Computed values

| Crystal | Space group | Case | Functional | Remark | Result |
|---|---|---|---|---|---|
| CsNa₂Bi | Fm3̄m, no. 225 | on the lattice of CsNa2Sb | DFT (r2SCAN) | - | hole mass (harmonic mean over directions) 0.195 m_e; shear modulus (Hill average) 11.72 GPa; Young's modulus (Hill average) 29.69 GPa; elastic constant C11 43.67 GPa; elastic constant C12 9.89 GPa |
| Ag2CdSiS2Se2 | C2 | +1.6% uniaxial strain along [010] | r²SCAN+D3(BJ) | - | mean electron effective mass 0.17 electron masses |
| TaMnIrNi | Pmmm, no. 47 | - | PBEsol+DMFT | - | largest lasting moment of a d shell in the paramagnet 1.690 μB; largest instantaneous moment of a d shell 2.492 μB; mass enhancement of the quasiparticles 3.153 |
| Nb8Fe | Fmmm | at 2 GPa | DFT (r2SCAN) | - | volume 16.9 Å³ per atom |
| C₄H₄Cl₂ | P1̄, no. 2 | at 6 GPa | sX-LDA | - | calculated band gap 2.47 eV |
| Ba2FeTaO6 | P4/mmm | -1.6% biaxial strain in the (001) plane | DFT (PBEsol) | not the ground state | volume 12.9 Å³ per atom |
| Cs4SrCaMg2Bi4 | C2 | - | sX-LDA | doubtful: it includes the strain energy of another functional's geometry | energy relative to the I-42m order -8.738 meV/atom |
| Mo3Al3Co2 | Pmm2 | - | DFT (PBEsol) | - | net magnetic moment 0.05 μB per atom |